DFT results

[rev-vdW-DF2] solid Zn2(C6H14O2PSe2)4 (C6H14O2PSe2 has SMILES CC(C)OP(=[Se])([Se-])OC(C)C), molecular solid, space group: C2/c, formula units per primitive cell: 2: average length of the Zn–Se bonds = 2.485 Å, closest intermolecular Se···H contact = 2.74 Å, shortest H···H contact between neighboring molecules = 2.26 Å, closest intermolecular C···H contact = 2.85 Å